DFT results

A europium atom occupying a barium lattice site (Eu_Ba) in rock-salt BaS was studied in r²SCAN+rVV10 with HSE06 band edges (remark: further charges may be stable), where its unpaired electrons (charge +1) equals 6 and its unpaired electrons (charge 0) equals 7.

Ge vacancy in GeAsS (Pnna) (site 4c at 0.25 0 0.24) was studied in r²SCAN+rVV10 with HSE06 band edges (remark: further charges may be stable), where its unpaired electrons (charge +2) equals 0.00, its unpaired electrons (charge 0) equals 0.00, its unpaired electrons (charge -1) equals 1 and its unpaired electrons (charge -2) equals 0.00.

Within r²SCAN with HSE06 band edges, a native oxygen interstitial (O_i) in yttrium molybdenum oxide Y2Mo3O12 (P-42_1m, no. 113) is found to have a unpaired electrons (charge +2) of 0.00, a unpaired electrons (charge +1) of 1, a unpaired electrons (charge 0) of 0.00, a unpaired electrons (charge -1) of 1 and a unpaired electrons (charge -2) of 0.00.

Within r²SCAN with HSE06 band edges, a cobalt atom occupying a lithium lattice site (Co_Li) in cation-ordered rock-salt Li3NbO4 (remark: further charges may be stable) is found to have a unpaired electrons (charge +4) of 2, a unpaired electrons (charge +3) of 1, a unpaired electrons (charge +2) of 0.00, a unpaired electrons (charge +1) of 3 and a unpaired electrons (charge 0) of 2.

A native titanium interstitial (Ti_i) in calcium titanium oxide CaTi2O5 (Pbam, no. 55) was studied in r²SCAN with HSE06 band edges (remark: further charges may be stable), where its unpaired electrons (charge +4) equals 0.00, its unpaired electrons (charge +3) equals 1 and its unpaired electrons (charge +2) equals 0.00.

Within r²SCAN with HSE06 band edges, interstitial Al in BaAl4S7 (Pmn21) (remark: further charges may be stable) is found to have a unpaired electrons (charge +3) of 0.00, a unpaired electrons (charge +2) of 1 and a unpaired electrons (charge +1) of 0.00.

Within r²SCAN with HSE06 band edges, a chromium atom occupying a gallium lattice site (Cr_Ga) in ordered Ga0.2Al0.8P (Imm2, no. 44) is found to have a unpaired electrons (charge +1) of 2, a unpaired electrons (charge 0) of 3 and a unpaired electrons (charge -1) of 4.

An oxygen atom occupying a phosphorus lattice site (O_P) in CdInPS (R3m, no. 160) was studied in r²SCAN+rVV10 with HSE06 band edges, where its unpaired electrons (charge +1) equals 0.00 and its unpaired electrons (charge 0) equals 1.

O vacancy in CaSe2O5 (Pbca) (site 8c at 0.24 0.13 0.77) was studied in r²SCAN with HSE06 band edges (remark: further charges may be stable), where its unpaired electrons (charge +2) equals 0.00, its unpaired electrons (charge +1) equals 1 and its unpaired electrons (charge 0) equals 0.00.

A zirconium monovacancy (V_Zr) in t-ZrO2 was studied in r²SCAN with HSE06 band edges, where its unpaired electrons (charge +4) equals 0.00, its unpaired electrons (charge +2) equals 0.00, its unpaired electrons (charge +1) equals 1 and its unpaired electrons (charge -4) equals 0.00.

An aluminum atom occupying a silicon lattice site (Al_Si) in NaLi3SiO4 (I4_1/a, no. 88) was studied in r²SCAN with HSE06 band edges (remark: further charges may be stable), where its unpaired electrons (charge 0) equals 1 and its unpaired electrons (charge -1) equals 0.00.

Beryllium on the tin site (Be_Sn) in silver beryllium tin selenide Ag2BeSnSe4 (I-4, no. 82) was studied in r²SCAN+rVV10 with HSE06 band edges (remark: further charges may be stable), where its unpaired electrons (charge 0) equals 2, its unpaired electrons (charge -1) equals 1 and its unpaired electrons (charge -2) equals 0.00.

Within r²SCAN with HSE06 band edges, an aluminum atom occupying a silicon lattice site (Al_Si) in Sr8PtSi2O14 (C2, no. 5) (remark: further charges may be stable) is found to have a unpaired electrons (charge 0) of 1 and a unpaired electrons (charge -1) of 0.00.

Within r²SCAN+rVV10 with HSE06 band edges, an oxygen atom occupying an iodine lattice site (O_I) in Ca8AsP3I4 (R-3m, no. 166) (site 9d at 0.5 0 0.5) (remark: further charges may be stable) is found to have a unpaired electrons (charge 0) of 1 and a unpaired electrons (charge -1) of 0.00.

Within r²SCAN with HSE06 band edges, N on O's site in reidite (ZrSiO4) (I41/a) is found to have a unpaired electrons (charge +3) of 0.00, a unpaired electrons (charge +2) of 1, a unpaired electrons (charge +1) of 0.00, a unpaired electrons (charge 0) of 1 and a unpaired electrons (charge -1) of 0.00.

Se on I's site in alpha-ZrI2 (P21/m) (site 2e at 0.95 0.25 0.65) was studied in r²SCAN+rVV10 with HSE06 band edges, where its unpaired electrons (charge 0) equals 1 and its unpaired electrons (charge -1) equals 0.00.

Within r²SCAN with HSE06 band edges, a tin monovacancy (V_Sn) in titanium tin oxide TiSn9O20 (C2/m, no. 12) (site 4i at 0.4 0 0.9) is found to have a unpaired electrons (charge +2) of 0.00, a unpaired electrons (charge +1) of 1, a unpaired electrons (charge 0) of 0.00, a unpaired electrons (charge -1) of 1, a unpaired electrons (charge -3) of 1 and a unpaired electrons (charge -4) of 0.00.

Within r²SCAN with HSE06 band edges, an oxygen monovacancy (V_O) in ordered Ba0.25Sr0.75TiO3 (I4mm, no. 107) (site 8c at 0.25 0.25 0.51) (remark: further charges may be stable; By its imaginary polar vibration the perfect crystal would distort at 0 K, and these numbers are for the undistorted form) is found to have a unpaired electrons (charge +2) of 0.00 and a unpaired electrons (charge +1) of 1.

A native rubidium interstitial (Rb_i) in rubidium protactinium sulfide RbPaS3 (Pm-3m, no. 221) was studied in r²SCAN+rVV10 with HSE06 band edges (remark: further charges may be stable), where its unpaired electrons (charge +1) equals 0.00 and its unpaired electrons (charge 0) equals 1.

Within r²SCAN with HSE06 band edges, a magnesium monovacancy (V_Mg) in strontium magnesium tungsten oxide Sr2MgWO6 (I4/m, no. 87) (remark: further charges may be stable) is found to have a unpaired electrons (charge +4) of 0.00, a unpaired electrons (charge +3) of 1, a unpaired electrons (charge +2) of 0.00 and a unpaired electrons (charge -2) of 0.00.

A palladium atom occupying a lanthanum lattice site (Pd_La) in hexagonal La2O3 was studied in r²SCAN with HSE06 band edges (remark: further charges may be stable), where its unpaired electrons (charge +2) equals 1, its unpaired electrons (charge +1) equals 0.00, its unpaired electrons (charge -1) equals 0.00 and its unpaired electrons (charge -3) equals 0.00.

An aluminum monovacancy (V_Al) in ordered Ga0.25Al0.75Sb (P-43m, no. 215) was studied in r²SCAN+rVV10 with HSE06 band edges, where its unpaired electrons (charge +1) equals 0.00, its unpaired electrons (charge 0) equals 3, its unpaired electrons (charge -1) equals 2, its unpaired electrons (charge -2) equals 1 and its unpaired electrons (charge -3) equals 0.00.

A tantalum atom occupying a titanium lattice site (Ta_Ti) in barium titanium oxide BaTi2O5 (Pnma, no. 62) (site 4c at 0.27 0.25 0.9) was studied in r²SCAN with HSE06 band edges (remark: further charges may be stable), where its unpaired electrons (charge +1) equals 0.00 and its unpaired electrons (charge 0) equals 1.

Within r²SCAN with HSE06 band edges, an aluminum atom occupying a hafnium lattice site (Al_Hf) in HfOS (P2_13, no. 198) (remark: further charges may be stable) is found to have a unpaired electrons (charge 0) of 1 and a unpaired electrons (charge -1) of 0.00.

Within r²SCAN+rVV10 with HSE06 band edges, a silver atom occupying a cadmium lattice site (Ag_Cd) in rubidium cadmium chloride Rb2CdCl4 (I4/mmm, no. 139) is found to have a unpaired electrons (charge 0) of 1 and a unpaired electrons (charge -1) of 0.00.

A selenium monovacancy (V_Se) in K4GeSe4 (P-43n, no. 218) (site 24i at 0.1 0.35 0.61) was studied in r²SCAN+rVV10 with HSE06 band edges (remark: further charges may be stable), where its unpaired electrons (charge +2) equals 0.00, its unpaired electrons (charge +1) equals 1 and its unpaired electrons (charge 0) equals 0.00.

A native calcium interstitial (Ca_i) in ordered Sr0.5Ca0.5Se (P4/nmm, no. 129) was studied in r²SCAN+rVV10 with HSE06 band edges (remark: further charges may be stable), where its unpaired electrons (charge +2) equals 0.00 and its unpaired electrons (charge +1) equals 1.

Interstitial Te in In2Te2Se (Cc) was studied in r²SCAN+rVV10 with HSE06 band edges, where its unpaired electrons (charge +2) equals 0.00, its unpaired electrons (charge +1) equals 1 and its unpaired electrons (charge 0) equals 0.00.

A native selenium interstitial (Se_i) in SiSe2 (P2_1/c, no. 14) was studied in r²SCAN+rVV10 with HSE06 band edges, where its unpaired electrons (charge +1) equals 1, its unpaired electrons (charge 0) equals 0.00, its unpaired electrons (charge -1) equals 1 and its unpaired electrons (charge -2) equals 0.00.

Within r²SCAN with HSE06 band edges, F on O's site in AgZnVO4 (I-4) is found to have a unpaired electrons (charge +1) of 0.00, a unpaired electrons (charge 0) of 1 and a unpaired electrons (charge -1) of 0.00.

O on As's site in Ga8As7P (F-43m) (site 4a at 0 0 0) was studied in r²SCAN with HSE06 band edges (remark: further charges may be stable), where its unpaired electrons (charge +1) equals 0.00 and its unpaired electrons (charge 0) equals 1.

Within r²SCAN with HSE06 band edges, a sulfur atom occupying a fluorine lattice site (S_F) in Y(CN2)F (P2_1/m, no. 11) is found to have a unpaired electrons (charge +1) of 0.00, a unpaired electrons (charge 0) of 1 and a unpaired electrons (charge -1) of 0.00.